DFT results

We ran PBEsol on TiN (Fm-3m) (in biaxial tension in (111), equal strains in the plane, free along its normal) (remark: not checked against measurements; in r2SCAN an instability sets in before the peak) and found that its first-peak true stress of the perfect crystal in biaxial tension is 55.2 GPa and its biaxial engineering strain ε$_{peak}$ corresponding to the peak stress is 17.3 %.
When Al2O3 (R-3c) (corundum-type structure, in biaxial tension in (0001), equal strains in the plane, free along its normal) is calculated with RPBE (remark: not checked against measurements; in r2SCAN an instability sets in before the peak), the first-peak true stress of the perfect crystal in biaxial tension is 45.5 GPa and the biaxial engineering strain ε$_{peak}$ corresponding to the peak stress is 17 %.
We ran RPBE on cobalt disilicide (CoSi$_{2}$) (Fm$\bar{3}$m) (fluorite-type structure, in biaxial tension in (110), equal strains in the plane, free along its normal) (remark: not checked against measurements; in r2SCAN an instability sets in before the peak) and found that its first-peak true stress of the perfect crystal in biaxial tension is 17.1 GPa and its biaxial engineering strain ε$_{peak}$ corresponding to the peak stress is 12.5 %.
We ran PBEsol on silicon carbide (SiC) (P6$_{3}$mc) (4H polytype, in biaxial tension in (0001), equal strains in the plane, free along its normal) (remark: not checked against measurements) and found that its first-peak true stress of the perfect crystal in biaxial tension is 47.3 GPa and its biaxial engineering strain ε$_{peak}$ corresponding to the peak stress is 20 %.
We ran PBEsol on tantalum mononitride (TaN) (P$\bar{6}$m2) (WC-type structure, in biaxial tension in (0001), equal strains in the plane, free along its normal) (remark: not checked against measurements; in r2SCAN an instability sets in before the peak) and found that its first-peak true stress of the perfect crystal in biaxial tension is 68.5 GPa and its biaxial engineering strain ε$_{peak}$ corresponding to the peak stress is 20 %.
When molybdenum disilicide (MoSi$_{2}$) (I4/mmm) (C11b structure, in biaxial tension in (100), equal strains in the plane, free along its normal) is calculated with RPBE (remark: not checked against measurements; in r2SCAN an instability sets in before the peak), the first-peak true stress of the perfect crystal in biaxial tension is 28.0 GPa and the biaxial engineering strain ε$_{peak}$ corresponding to the peak stress is 12 %.
We ran PBEsol on nickel monosilicide (NiSi) (Pnma) (MnP-type structure, axes b < a < c, in biaxial tension in (010), equal strains in the plane, free along its normal) (remark: not checked against measurements; the functionals may not fail in the same way; not well converged with the k-mesh, so an early peak may not be real; the crystal gives way abruptly) and found that its first-peak true stress of the perfect crystal in biaxial tension is 2.78 GPa and its biaxial engineering strain ε$_{peak}$ corresponding to the peak stress is 2.8 %.
We ran RPBE on silicon (Si) (Fd$\bar{3}$m) (in biaxial tension in (111), equal strains in the plane, free along its normal) (remark: not checked against measurements) and found that its first-peak true stress of the perfect crystal in biaxial tension is 16.0 GPa and its biaxial engineering strain ε$_{peak}$ corresponding to the peak stress is 18 %.